Computed values

cubic Y2O3 (Ia-3), Bi at the Y position (BiY), 6-fold O-coordinated Y site, mean distance 2.28 Å, total magnetic moment 1 μB for q = -3 and 0 μB for q = -4 / HSE06 (remark: one charge is never the lowest (negative U); it has rearranged away from the named sites; the same atoms are lower as another defect; the host also self-traps holes; such energies were too low in their lab check) / vertical emission energy if radiative (hole capture at charge -4): 4.18 eV
wurtzite GaN (P63mc), H-Al pair (H_i–Al_Ga), spin magnetic moments of 1 and 0 μB in charge states 0 and -1, respectively / DD-r2SCAN (remark: one charge is never the lowest (negative U); the pair isn't bound at some charges; such values missed their lab check) / vertical emission energy if radiative (electron capture at charge 0): 0.37 eV / vertical photoionization energy (electron release from charge -1): 2.54 eV / vertical emission energy if radiative (hole capture at charge -1): 1.15 eV / vertical photoionization energy (hole release from charge 0): 3.32 eV
rutile TiO2 (P42/mnm), F at the O position (FO), spin magnetic moments of 0 and 1 μB in charge states +1 and 0, respectively / HSE06 (remark: depends on the cell's size; the host also self-traps holes; such energies were too low in their lab check) / vertical emission energy if radiative (hole capture at charge 0): 2.06 eV
cubic GaP, Cl at the P position (ClP), spin magnetic moments of 0 and 1 μB in charge states +2 and +1, respectively / r2SCAN (remark: one charge is never the lowest (negative U); such energies were too low in their lab check) / vertical emission energy if radiative (electron capture at charge +2): 0.50 eV / vertical photoionization energy (electron release from charge +1): 0.60 eV / vertical emission energy if radiative (hole capture at charge +1): 1.25 eV / vertical photoionization energy (hole release from charge +2): 1.35 eV
monoclinic HfO2, vacancy-W pair (VHf–WHf), spin magnetic moments of 2 and 1 μB in charge states +2 and +1, respectively / r2SCAN (remark: the same atoms are lower as another defect; the pair isn't bound at some charges; such energies were too low in their lab check) / vertical emission energy if radiative (electron capture at charge +2): 2.99 eV
alpha-quartz SiO2, Zr-Ga pair (ZrSi–GaSi), net spin moment: 2 μB for charge +1, 1 μB for charge 0, metastable defect configuration for charge 0 / HISS (remark: it has rearranged away from the named sites; the same atoms are lower as another defect; such values missed their lab check) / vertical emission energy if radiative (electron capture at charge +1): 5.16 eV / vertical photoionization energy (hole release from charge +1): 3.82 eV
β-Ga2O3 (C2/m), Ca on Ga's site next to a vacancy of Ga, on the Ga site with 4 O neighbours at a mean 1.84 Å and the Ga site with 6 O neighbours at a mean 2.00 Å, net spin 1 μB at charge -1 and 0 μB at charge -2 / DD-r2SCAN (remark: one charge is never the lowest (negative U); the host also self-traps holes; such values missed their lab check) / vertical emission energy if radiative (hole capture at charge -2): 1.43 eV / vertical photoionization energy (hole release from charge -1): 5.00 eV
HfZrO4 (Pc), interstitial N, net spin 1 μB at charge +2 and 0 μB at charge +1, in a metastable form at charge +1 / DD-r2SCAN (remark: the host also self-traps holes; such values missed their lab check) / vertical emission energy if radiative (hole capture at charge +1): 0.38 eV / vertical photoionization energy (hole release from charge +2): 3.77 eV
h-BN, B on the N site (BN), spin magnetic moments of 1 and 0 μB in charge states +1 and 0, respectively / r2SCAN (remark: such energies were too low in their lab check) / vertical emission energy if radiative (electron capture at charge +1): 3.25 eV / vertical photoionization energy (hole release from charge +1): 1.54 eV
monoclinic ZrO2, Cd at the Zr position (CdZr), spin magnetic moments of 1 and 0 μB in charge states +1 and 0, respectively / r2SCAN (remark: the same atoms are lower as another defect; such energies were too low in their lab check) / vertical emission energy if radiative (electron capture at charge +1): 3.08 eV
rutile SnO2, Pt at the Sn position (PtSn), spin magnetic moments of 1 and 0 μB in charge states +1 and 0, respectively / r2SCAN (remark: such energies were too low in their lab check) / vertical emission energy if radiative (electron capture at charge +1): 0.82 eV / vertical photoionization energy (hole release from charge +1): 0.95 eV
tetragonal TiSrO3, Co at the Ti position (CoTi), spin magnetic moments of 4 and 3 μB in charge states -1 and -2, respectively / HSE06 (remark: depends on the cell's size; may include a distortion of the host itself; such energies were too low in their lab check) / vertical emission energy if radiative (electron capture at charge -1): 0.60 eV / vertical photoionization energy (electron release from charge -2): 2.53 eV / vertical emission energy if radiative (hole capture at charge -2): 0.82 eV / vertical photoionization energy (hole release from charge -1): 2.75 eV
2H-AlN, Au at the Al position (AuAl), spin magnetic moments of 3 and 2 μB in charge states +1 and 0, respectively / HSE06 (remark: such energies were too low in their lab check) / vertical emission energy if radiative (electron capture at charge +1): 3.89 eV / vertical photoionization energy (electron release from charge 0): 4.95 eV / vertical emission energy if radiative (hole capture at charge 0): 0.64 eV / vertical photoionization energy (hole release from charge +1): 1.70 eV
InGaZnO4 (P2/m), Li on Zn's site next to N on O's site, with its cations ordered, on the O site with 2 Ga + 2 Zn neighbours at a mean 2.03 Å, net spin 0 μB at charge 0 and 1 μB at charge -1, in a metastable form at charge 0 / r2SCAN (remark: one charge is never the lowest (negative U); a lower electronic state was found; one charge would lose its carrier to a band; such energies were too low in their lab check) / vertical emission energy if radiative (electron capture at charge 0): 1.59 eV / vertical photoionization energy (hole release from charge 0): 0.20 eV
cubic Sc2O3 (Ia-3), N on O's site, net spin 1 μB at charge 0 and 0 μB at charge -1 / r2SCAN (remark: such energies were too low in their lab check) / vertical emission energy if radiative (electron capture at charge 0): 1.89 eV / vertical photoionization energy (electron release from charge -1): 3.96 eV / vertical emission energy if radiative (hole capture at charge -1): 0.47 eV / vertical photoionization energy (hole release from charge 0): 2.54 eV
diamond cubic Si (Fd-3m), N on Si's site next to interstitial Ni, net spin 1 μB at charge 0 and 0 μB at charge -1 / r2SCAN (remark: such energies were too low in their lab check) / vertical emission energy if radiative (electron capture at charge 0): 0.35 eV / vertical photoionization energy (electron release from charge -1): 0.56 eV / vertical emission energy if radiative (hole capture at charge -1): 0.21 eV / vertical photoionization energy (hole release from charge 0): 0.42 eV
hexagonal La2O3 (P-3m1), Sb at the La position (SbLa), spin magnetic moments of 1 and 0 μB in charge states +1 and 0, respectively / DD-r2SCAN (remark: one charge is never the lowest (negative U); such values missed their lab check) / vertical emission energy if radiative (electron capture at charge +1): 2.39 eV / vertical photoionization energy (electron release from charge 0): 4.85 eV
corundum (Al2O3), H-Mg pair (H_i–Mg_Al), spin magnetic moments of 2 and 1 μB in charge states +2 and +1, respectively / r2SCAN (remark: it has rearranged away from the named sites; one charge is never the lowest (negative U); one charge would lose its carrier to a band; such energies were too low in their lab check) / vertical emission energy if radiative (electron capture at charge +2): 6.46 eV / vertical photoionization energy (hole release from charge +2): 0.69 eV
zinc-blende SiGe (F-43m), C on Si's site next to a vacancy of Ge, an ordered alloy, net spin 1 μB at charge -1 and 0 μB at charge -2 / HSE06 (remark: the same atoms are lower as another defect; such energies were too low in their lab check) / vertical emission energy if radiative (electron capture at charge -1): 0.10 eV / vertical photoionization energy (electron release from charge -2): 0.41 eV / vertical emission energy if radiative (hole capture at charge -2): 0.68 eV / vertical photoionization energy (hole release from charge -1): 0.99 eV
rhombohedral perovskite AlLaO3, Ni at the Al position (NiAl), spin magnetic moments of 0 and 1 μB in charge states +1 and 0, respectively / DD-r2SCAN (remark: such values missed their lab check) / vertical emission energy if radiative (electron capture at charge +1): 3.50 eV / vertical photoionization energy (electron release from charge 0): 5.93 eV / vertical emission energy if radiative (hole capture at charge 0): 0.31 eV / vertical photoionization energy (hole release from charge +1): 2.74 eV
zircon-type ZrSiO4, Si-site vacancy (VSi), spin magnetic moments of 2 and 1 μB in charge states 0 and -1, respectively / DD-r2SCAN (remark: the same atoms are lower as another defect; such values missed their lab check) / vertical emission energy if radiative (electron capture at charge 0): 3.08 eV / vertical photoionization energy (electron release from charge -1): 6.19 eV / vertical emission energy if radiative (hole capture at charge -1): 1.49 eV / vertical photoionization energy (hole release from charge 0): 4.60 eV
C (Fd-3m), Na on C's site, net spin 2 μB at charge -1 and 1 μB at charge -2 / DD-r2SCAN (remark: the spin is unsure; such values missed their lab check) / vertical emission energy if radiative (electron capture at charge -1): 1.20 eV / vertical photoionization energy (electron release from charge -2): 1.48 eV / vertical emission energy if radiative (hole capture at charge -2): 4.10 eV / vertical photoionization energy (hole release from charge -1): 4.38 eV
4H-SiC, C-C pair (C_i–C_i), spin magnetic moments of 0 and 1 μB in charge states +2 and +1, respectively / HSE06 (remark: such energies were too low in their lab check) / vertical emission energy if radiative (electron capture at charge +2): 2.18 eV / vertical photoionization energy (hole release from charge +2): 0.96 eV
β-Si3N4 (P63/m), Si-Mg pair (SiN–MgSi), N site surrounded by 3 Si atoms averaging 1.73 Å away, m_tot(q = 0) = 1 μB, m_tot(q = -1) = 0 μB, q = 0 not in its ground-state configuration / HISS (remark: it has rearranged away from the named sites; such values missed their lab check) / vertical emission energy if radiative (electron capture at charge 0): 1.55 eV / vertical photoionization energy (electron release from charge -1): 3.76 eV / vertical emission energy if radiative (hole capture at charge -1): 2.87 eV / vertical photoionization energy (hole release from charge 0): 5.07 eV